| Formula | Symmetry | System | Theory | Remark | Result |
|---|---|---|---|---|---|
| heteroepitaxial Si₀.₅Ge₀.₅ on Si(001) constrained to the substrate's in-plane lattice constant | - | Ge atom (bonded to 3 Si at 2.41 to 2.43 Å; 2.1 Å from the defect's centre; 1.9 Å into the Si0.5Ge0.5 from the interface) at a Si vacancy (charge -2; 0.7 Å into the Si0.5Ge0.5 from the interface) in a stack | r2SCAN ΔSCF on HSE06 geometries | atoms' shifts narrowly missed their lab check; one small model of the interface | Ge 2p core-level shift (CLS) referenced to the same atom in the defect-free cell -1.28 eV |
| GeO2 on Ge(001) | - | Ge atom (bonded to 3 Ge at 2.53 to 2.62 Å; 0.0 Å from the defect's centre; 1.1 Å into the Ge from the interface) at a Ge dangling bond (backed by three Ge) (charge -1; 1.1 Å into the Ge from the interface) in a stack | r2SCAN ΔSCF on HSE06 geometries | atoms' shifts narrowly missed their lab check; one small model of the interface | Ge 2p BE shift (zero at the mean line inside defect-free Ge) -0.91 eV |
| cubic Y₂O₃ | - | Ge–vacancy complex (Ge_{Y}–Vac_{Y}), charge -2, on the Y site with 6 O at 2.28 Å and the Y site with 6 O at 2.25 to 2.33 Å, atom: Ge with 4 O at 1.76 to 1.82 Å, part of the defect | HSE06 ΔSCF on r2SCAN geometries | such values missed their lab check | Ge 2p binding energy minus that of germanium substituting for yttrium in charge state +1 -0.81 eV |
| rutile GeO2 | P42/mnm | Sc on Ge's site, charge -1, atom: Ge with 6 O at 1.84 to 1.93 Å, 2.9 Å from the defect | r2SCAN ΔSCF | such values missed their lab check | Ge 2p core-level binding energy shift from the defect-free crystal -0.51 eV; initial-state component of the germanium 2p XPS chemical shift, referenced to the defect-free host -0.52 eV; ΔE_B(Ge 2p) due to final-state effects (vs. the pristine host) 0.01 eV |
| diamond-cubic Ge | - | Bi–In complex (Bi_{Ge}–In_{Ge}), at the measured lattice, charge 0, atom: Ge with 3 Ge at 2.42 to 2.43 Å and 1 In at 2.53 Å, 2.5 Å from the defect | PBEsol ΔSCF on r2SCAN geometries | such values missed their lab check; one k-point can split like atoms by about 0.3 eV | Ge 2p core-level binding energy shift from the defect-free crystal -0.32 eV |
| monoclinic ZrO₂ | P2₁/c, monoclinic | Ge–Nb complex (Ge_{Zr}–Nb_{Zr}), charge +1, atom: Ge with 6 O at 1.86 to 2.15 Å, part of the defect | r2SCAN ΔSCF | such values missed their lab check | Ge 2p binding energy minus that of germanium substituting for zirconium in charge state 0 0.14 eV; initial-state contribution to the Ge 2p core-level shift relative to substitutional Ge on the Zr site in charge state 0 0.15 eV; final-state contribution to the Ge 2p core-level shift relative to Ge on the Zr site in charge state 0 -0.01 eV |
| SiO₂ film on the Ge(001) substrate | - | Ge atom (bonded to 1 P at 2.40 Å and 3 Ge at 2.45 to 2.48 Å; bonded to the added P; 2.0 Å into the Ge from the interface) at a Ge dangling bond (backed by two Ge and one O) with P in place of the Ge (charge 0; 0.6 Å into the Ge from the interface) in a stack | PBEsol ΔSCF on HSE06 geometries | atoms' shifts narrowly missed their lab check; one small model of the interface | Ge 2p core-level shift (CLS) referenced to the same atom in the defect-free cell 0.08 eV; Ge 2p ΔBE, initial-state part (with defect minus without, same atom) 0.08 eV; contribution of final-state screening to the germanium 2p XPS shift compared with the same atom without the defect 0.00 eV |
| wurtzite GaN | P6₃mc, hexagonal | Ge–Zn complex (Ge_{Ga}–Zn_{Ga}), charge 0, atom: Ge with 4 N at 1.85 to 1.89 Å, part of the defect | HSE06 ΔSCF on r2SCAN geometries | such values missed their lab check | Ge 2p binding energy minus that of germanium substituting for gallium in charge state +1 -0.51 eV |
| A-type La₂O₃ | - | Ge–N complex (Ge_{La}–N_{O}), charge +2, on the O site with 4 La at 2.37 to 2.45 Å, atom: Ge with 3 O at 1.79 to 1.81 Å and 1 N at 1.86 Å, part of the defect | r2SCAN ΔSCF | such values missed their lab check | Ge 2p binding energy minus that of germanium substituting for lanthanum in charge state +1 -0.22 eV; initial-state contribution to the Ge 2p core-level shift relative to substitutional Ge on the La site in charge state +1 -0.01 eV; final-state contribution to the Ge 2p core-level shift relative to Ge on the La site in charge state +1 -0.21 eV |
| HfO₂ film on the Ge(001) substrate | - | Ge atom (bonded to 1 Cl at 2.22 Å and 3 Ge at 2.43 to 2.55 Å; bonded to the added Cl; 0.8 Å into the Ge from the interface) at a Ge dangling bond (backed by three Ge) with added Cl (charge 0; 0.2 Å into the amorphous HfO2 from the interface) in a stack | PBEsol ΔSCF on HSE06 geometries | atoms' shifts narrowly missed their lab check; one small model of the interface; includes a wider rearrangement of the stack | Ge 2p BE shift (zero at the mean line inside defect-free Ge) 0.49 eV; Ge 2p binding energy shift due to initial-state effects, relative to the line averaged over the germanium interior before the defect is introduced 0.37 eV; Ge 2p BE shift due to core-hole screening, relative to the mean line inside the Ge in the absence of the defect 0.12 eV |
| heteroepitaxial Si₀.₇₅Ge₀.₂₅ on Si(001) constrained to the substrate's in-plane lattice constant | - | Ge atom (bonded to 4 Si at 2.39 to 2.40 Å; 3.8 Å from the defect's centre; 6.2 Å into the Si0.75Ge0.25 from the other interface) at a Ge vacancy (charge 0; 7.6 Å into the Si0.75Ge0.25 from the interface) in a stack | r2SCAN ΔSCF on HSE06 geometries | atoms' shifts narrowly missed their lab check; one small model of the interface | Ge 2p core-level shift relative to the mean binding energy inside defect-free Si₀.₇₅Ge₀.₂₅ -0.11 eV |
| zinc-blende ZnSe | F-43m | Ge on Zn's site, charge +2, atom: Ge with 4 Se at 2.41 Å, part of the defect | HSE06 ΔSCF on r2SCAN geometries | such values missed their lab check | Ge 2p binding energy minus that of germanium substituting for zinc in charge state 0 2.15 eV |